First-principles data

PdAu₆Al₂ (space group C2/m, no. 12) was studied in DFT-r2SCAN, where its ε2^inter(0.5 eV) equals 125, its ε2^inter(0.75 eV) equals 52, its ε2^inter(1 eV) equals 28, its ε2^inter(1.25 eV) equals 20, its ε2^inter(1.5 eV) equals 16 and its ε2^inter(2 eV) equals 9.8.
Within DFT-r2SCAN, Mg₂IrP (space group Amm2, no. 38) is found to have a calculated band-gap energy of 0.00 eV.